Simulation summary

compound & case & method & remark & stable charge across the gap of amorphous In3GaZn2O8 [e] \\
\hline
O-deficient site (V_O) with added F close to the a-Al2O3/a-In3GaZn2O8 interface & 2.6 Å into the amorphous In3GaZn2O8 from interface 1 & DFT (r2SCAN) & one site in one model; shallow levels aren't counted & 1 \\